Relaxed structures from a DFT study of these cases:
- Mo in place of one Si atom in the top plane of the Si/Ti-terminated Ti5Si3(0001) surface
- Mo in place of one Si atom 2.6 Å below the Si/Ti-terminated Ti5Si3(0001) surface
- Mo in place of one Si atom 5.1 Å below the Si/Ti-terminated Ti5Si3(0001) surface

They can include metastable forms, forms that only their symmetry keeps from distorting, and reference structures, such as a clean host or a free molecule. Many lattices were held, and may come from another functional. Learned potentials proposed many of the starting structures, and made any amorphous part.

A slab (1 Mo, 17 Si and 28 Ti atoms), relaxed in rev-vdW-DF2 with the first 16 atoms held:
46
Lattice="7.4436 0 0 -3.7218 6.4463 0 0 0 26.3" pbc="T T F"
Si 2.915 0 5.5
Ti 5.585 0 5.5
Ti 0.929 1.609 5.5
Si -1.458 2.524 5.5
Si 2.264 3.922 5.5
Ti -2.793 4.837 5.5
Ti 3.722 2.149 6.776
Ti 0 4.298 6.776
Ti 1.858 0 8.052
Si 4.529 0 8.052
Ti -0.929 1.609 8.052
Si 1.458 2.524 8.052
Si -2.264 3.922 8.052
Ti 2.793 4.837 8.052
Ti 3.722 2.149 9.328
Ti 0 4.298 9.328
Si 2.922 0.001 10.602
Ti 5.598 0.001 10.605
Ti 0.922 1.598 10.605
Si -1.462 2.533 10.605
Si 2.26 3.916 10.602
Ti -2.799 4.848 10.603
Ti 3.719 2.15 11.877
Ti 0 4.301 11.877
Ti 1.845 0.007 13.141
Si -2.266 3.924 13.144
Ti 2.793 4.852 13.141
Si 4.518 0.002 13.158
Ti -0.926 1.604 13.161
Si 1.461 2.534 13.158
Ti 3.738 2.161 14.447
Ti -0.019 4.289 14.447
Si 2.959 0.017 15.716
Ti 5.619 0.011 15.664
Ti 0.903 1.586 15.664
Si 2.227 3.892 15.716
Ti -2.792 4.835 15.702
Si -1.479 2.561 15.782
Ti 3.784 2.189 17.145
Ti -0.066 4.263 17.145
Ti -0.808 1.399 18.042
Ti 2.852 4.835 18.133
Ti -1.892 6.394 18.133
Si 1.487 2.503 18.221
Si 0.811 6.41 18.221
Mo -2.313 4.005 18.272

A slab (1 Mo, 17 Si and 28 Ti atoms), relaxed in rev-vdW-DF2 with the first 16 atoms held:
46
Lattice="7.4436 0 0 -3.7218 6.4463 0 0 0 26.3" pbc="T T F"
Si 2.915 0 5.5
Ti 5.585 0 5.5
Ti 0.929 1.609 5.5
Si -1.458 2.524 5.5
Si 2.264 3.922 5.5
Ti -2.793 4.837 5.5
Ti 3.722 2.149 6.776
Ti 0 4.298 6.776
Ti 1.858 0 8.052
Si 4.529 0 8.052
Ti -0.929 1.609 8.052
Si 1.458 2.524 8.052
Si -2.264 3.922 8.052
Ti 2.793 4.837 8.052
Ti 3.722 2.149 9.328
Ti 0 4.298 9.328
Si 2.916 0 10.595
Ti 5.59 0 10.626
Ti 0.917 1.598 10.587
Si -1.46 2.533 10.607
Si 2.261 3.913 10.607
Ti 4.638 4.848 10.587
Ti 3.729 2.13 11.883
Ti 0.007 4.316 11.883
Ti 1.831 0 13.128
Ti 6.522 1.594 13.131
Si 1.454 2.538 13.146
Si 5.175 3.909 13.146
Ti 2.801 4.853 13.131
Si 4.506 0 13.265
Ti 3.699 2.138 14.449
Ti -0.023 4.309 14.449
Ti 5.822 0 15.699
Ti 0.938 1.567 15.702
Si -1.463 2.558 15.693
Si 2.259 3.889 15.693
Ti -2.783 4.88 15.702
Mo 3.164 0 15.78
Ti 3.708 2.199 17.164
Ti -0.014 4.249 17.164
Ti 1.878 0.001 18.114
Si 4.543 0 18.128
Ti -0.925 1.625 18.092
Ti 2.797 4.822 18.092
Si 1.439 2.496 18.335
Si 5.161 3.951 18.335

A slab (1 Mo, 17 Si and 28 Ti atoms), relaxed in rev-vdW-DF2 with the first 16 atoms held:
46
Lattice="7.4436 0 0 -3.7218 6.4463 0 0 0 26.3" pbc="T T F"
Si 2.915 0 5.5
Ti 5.585 0 5.5
Ti 0.929 1.609 5.5
Si -1.458 2.524 5.5
Si 2.264 3.922 5.5
Ti -2.793 4.837 5.5
Ti 3.722 2.149 6.776
Ti 0 4.298 6.776
Ti 1.858 0 8.052
Si 4.529 0 8.052
Ti -0.929 1.609 8.052
Si 1.458 2.524 8.052
Si -2.264 3.922 8.052
Ti 2.793 4.837 8.052
Ti 3.722 2.149 9.328
Ti 0 4.298 9.328
Si 2.92 0.005 10.602
Ti 5.603 0 10.58
Ti 0.92 1.594 10.58
Si 2.257 3.92 10.602
Ti -2.807 4.861 10.578
Si -1.471 2.548 10.716
Ti 3.708 2.153 11.882
Ti 0.003 4.312 11.882
Ti -0.828 1.434 13.183
Si 1.474 2.533 13.173
Mo -2.139 3.705 13.188
Ti 2.845 4.86 13.177
Ti -1.909 6.413 13.177
Si 0.792 6.436 13.173
Ti 3.709 2.155 14.463
Ti 0.001 4.311 14.463
Si -1.478 2.56 15.618
Si 2.946 0.007 15.739
Ti 0.918 1.581 15.748
Si 2.243 3.898 15.739
Ti 1.893 6.442 15.748
Ti -2.818 4.88 15.763
Ti 3.723 2.148 17.187
Ti 0 4.296 17.187
Ti 1.882 0.004 18.131
Ti -0.947 1.64 18.054
Ti 2.777 4.818 18.131
Si 4.568 0.005 18.321
Si 1.433 2.493 18.321
Si -2.282 3.953 18.327
